Computed values

According to GGA-PBEsol, titanium-vacancy-assisted migration of titanium-site tungsten in alpha-titanium [P6_3/mmc] (path: the lowest for long-range travel within one plane) has a diffusion energy barrier of 0.51 eV. At the optB86b-vdW on r2SCAN geometries level, interstitial nickel (Ni_i) diffusion in dimolybdenum nitride (Mo2N) [I4_1/amd] (remark: not checked against measurements; the host's order may not be its lowest; the perfect host can distort, which makes this less sure; a lower, rearranged form of the interstitial may be missing) shows an activation energy for migration in three dimensions of 2.19 eV and an E_sol of Ni at the highest saddle point (μ_Ni = E_bulk) of 4.31 eV.